First-principles data

crystal, symmetry, system, theory, result, lab value
MnC2N2S2, C2/m, spins up-up-down, DFT (LDA), net moment 0.24 μB per atom, -
Rb, Im-3m, -, DFT-PBEsol, density of states within about 0.2 eV of the Fermi level 0.891 states/eV per atom; mean Fermi velocity 7.336 10⁵ m/s; shear modulus (Hill average) 0.95 GPa; Young's modulus (Hill average) 2.57 GPa; elastic constant C11 3.36 GPa; elastic constant C12 2.82 GPa, "shear modulus 0.91 GPa (bcc, 298 K), Young's modulus 2.3 GPa, C11 2.96 GPa (bcc), C12 2.44 GPa (bcc)"